Simulation summary

## Ba2AsSbS6 (Fm-3m)
DFT-PBE results
density of states within about 0.2 eV of the Fermi level: 0.422 states/eV per atom

## ZrAl2O5 (Cmcm, #63), +2.25% shear strain between [100] and [001]
DFT-PBE results
calculated band gap: 4.88 eV

## TlCr2 (I4/mmm, #139), +3% biaxial strain in the (001) plane
DFT-PBEsol results
volume: 14.9 Å³ per atom

## SnSrO2 (R3m, #160)
MACE-MPA-0 (machine-learned potential) results
volume: 19.2 Å³ per atom